Computed values

At the PBEsol level, a (001)-oriented slab of In$_2$RhBa (thickness of about 8 Å, with substitution of the outermost In by Ga) shows a calculated band gap of 0.0 eV.
At the HSEsol level, a (110)-oriented slab of LaCN$_2$F (approximately 13 Å thick, indexed in the ordered unit cell, with Cl on the outermost F sites) shows a calculated band gap of 4.0 eV.
At the rMS-RPBEl level, the (110) surface of In6P2As3Sb (space group P2/m) (3.4 Å film) (remark: doubtful: the gap is so narrow that the bands may be crossed or inverted) shows a calculated band gap of 0.1 eV.
According to HSE06, the (010) face of AlGaTe$_3$ (space group Cc) (film 12.6 angstroms in thickness) has a calculated band gap of 1.3 eV.
According to HSE06, the (010) face of RuHf$_2$Si$_2$ (space group C2/m) (film 6.0 angstroms in thickness) has a calculated band gap of 0.0 eV.
According to HSE12s, the (110) face of Cu$_7$Ag$_3$ (space group P4/mmm) (film 6.0 angstroms in thickness) has a calculated band gap of 0.0 eV.
At the HSE06 level, a (100)-oriented slab of AlRu$_4$Ti$_3$ (≈9-Å-thick layer, film plane {110} in the underlying cubic frame, outermost Al exchanged for Ir) shows a calculated band gap of 0.0 eV.
At the r2SCAN level, RhIr$_3$Ba$_4$Sb$_4$F$_4$ (space group I$\bar{4}$2m) shows a calculated band gap of 0.0 eV.